- TeO2 on SnS2: HSE06 with r2SCAN's spin-orbit shift theoretical E$_g$(bottom layer) 2.457 eV, theoretical E$_g$(top layer) 3.665 eV
- chalcopyrite AgGaTe$_2$(101) on a zircon-type YVO$_4$(100) substrate: r2SCAN+rVV10 with HSE06 band edges VBO (film − the substrate) 3.85 eV, CBO (film − the substrate) 0.45 eV
- Ta(110) deposited on rock salt-structured LiF(001): r2SCAN+rVV10 with HSE06 band edges electron barrier height 4.87 eV
- MoS$_2$ monolayer channel with an a-Sr$_{0.7}$Hf$_{0.3}$O$_{1.3}$ dielectric: dielectric-dependent PBE0 (remark: a learned potential made the glass; this method failed its lab check) theoretical band-gap energy of the gate insulator 5.322 eV
- PtZn on GaN(0001): r2SCAN with HSE06 band edges (remark: this method failed its lab check) electron barrier height 1.55 eV, hole barrier height 1.60 eV
- Ga(010) deposited on C40-structured NbSi$_2$(11$\bar{2}$1): r2SCAN+rVV10 interfacial work of separation 2.18 J m⁻², metal–substrate work of adhesion W$_a$ (not exceeding 2σ_metal) 2.18 J m⁻², Young's contact angle 49 deg, interfacial spacing d 1.85 Å
- amorphous-SiO$_2$/mostly crystalline HfO$_2$ interface with an oxide layer of Al and Lu in a 50:50 ratio: r²SCAN (remark: a learned potential made the glass) ΔV$_T$ -0.135 V, increase in stack thickness 2.160 Å, per-cation energy referenced to the corresponding crystalline oxide 0.262 eV
- monoclinic YNbO$_4$(22$\bar{1}$) with a rhombohedral KPrS$_2$(0001) overlayer: r2SCAN+rVV10 interfacial work of separation 0.28 J m⁻², minimum interfacial distance 2.49 Å, interfacial dipole -0.58 eV